Simulation summary

- thermal ALD of rhodium on Rh(211) with [RhCl(CO)2]2 as the precursor and Al(CH3)3 as the co-reactant, doses: 10 Pa for 2 s then 100 Pa for 10 s, with 5 s purges: a mean-field microkinetic model on r2SCAN+rVV10//rev-vdW-DF2 (worse than guessing on published processes) (remark: this model missed its lab check; every site acts as a step edge in the model; the model has no sink for the precursor's carbon, so any that stays limits growth; saturation is unsure, as dense layers rebuild the surface; the slab's lower magnetic state isn't used; no growth of Rh, with solid C favoured; that may be false, as this functional puts deposition too far uphill) net Rh growth per cycle (100 °C) 0.00 atoms/nm², net Rh growth per cycle (200 °C) 0.00 atoms/nm², net Rh growth per cycle (300 °C) 0.00 atoms/nm², net Rh growth per cycle (400 °C) 0.00 atoms/nm²